First-principles data

With r²SCAN, we obtain for a neutral Al vacancy (next to 8 Al and 4 Ta) in Ta2CuAl5 in P4/mmm (32-atom cell, from the pure elements) a formation energy of 3.14 eV.

With DFT-LDA, we obtain for a neutral As vacancy (site 1 of 2) in Y6As3TeS2 in C2/m (36-atom cell, from the pure elements) (remark: doubtful: it includes the strain energy of another functional's geometry) a formation energy of 4.22 eV.

Calculations on Se substituting for Sb (site 3 of 4) in Ga8As3Sb5 in Amm2 (1 in 10) with r²SCAN (remark: doubtful) yield a substitution energy E_sub of -0.07 eV.

Calculations on the (110) facet of fluorite-type PtSn2 in Fm-3m (9.1 Å slab) with vdW-DF3-opt1 yield an electronic DOS in a window of about ±0.2 eV centered on the Fermi energy of 0.321 states/eV per atom.

With r²SCAN, we obtain for a Zn_Ni center (12-fold site) in As2 Ni7 Te1 in I4/mmm (dopant: Zn, 7.14%) an electronic DOS in a window of about ±0.4 eV centered on the Fermi energy of 0.705 states/eV per atom.

With MACE-MPA-0 (machine-learned potential), we obtain for the (110) facet of Fe1 Ga1 Mn2 in F-43m (6.0 Å slab) a surface energy γ of 1.89 J/m^2.

Calculations on Ba substituting for K in beta-KP2SbSe6 in P21 (1 in 4) with r²SCAN yield a lattice parameter a of 7.034 Å, a lattice parameter b of 8.079 Å, a cell parameter along the c axis of 10.19 Å, a doped-site bond distance d_avg, averaged over the 13 nearest neighbours of 3.668 Å and a volumetric strain based on volume per atom of -0.019 %.

Calculations on a film with its surfaces parallel to the (11-20) planes of Hf1 P2 Y1 (approximately 8 Å thick, indexed in the ordered unit cell, with Lu on the outermost Y sites) with HSE12s yield an electronic DOS in a window of about ±0.2 eV centered on the Fermi energy of 0.346 states/eV per atom.

Calculations on Cd1 Se2 Te1 Zn2 in P3m1 with r2SCAN+rVV10 yield a formation energy from the elements of -0.68 eV/atom.

With rMS-RPBEl, we obtain for the (100) facet of Ga1 I2 in C2 (12.4 Å slab) (remark: doubtful: it includes the strain energy of another functional's geometry) a surface energy γ of -0.02 J/m^2.

Calculations on vanadium at the Nb position (site 2 of 2) in C5 Nb2 Ta2 Ti1 in R3m (substituted fraction x = 1/8) with SG4 (remark: doubtful: it includes the strain energy of another functional's geometry) yield a substitution energy E_sub of 0.64 eV.

Calculations on the (11-20) surface of Cs2Y2S3Te in P3m1 (8.3 Å film) with GGA-PBEsol yield a valence band maximum below the vacuum level of 3.93 eV.

Calculations on the (100) surface of Zr4CoPt in I422 (9.7 Å film) with r2SCAN+rVV10 yield an electronic DOS in a window of about ±0.2 eV centered on the Fermi energy of 1.141 states/eV per atom.

Calculations on K5LiSb2 in R-3m with HSE03 yield a calculated band-gap energy of 0.93 eV.

Calculations on the (100) facet of Ca1 H4 K1 Rb1 in I4mm (11.0 Å slab) with DFT-LDA yield an electron affinity χ of 1.18 eV.

With SG4, we obtain for Ca2 Cu3 In1 Sn4 in P-4m2 a cell volume per atom of 22.0 Å^3/atom.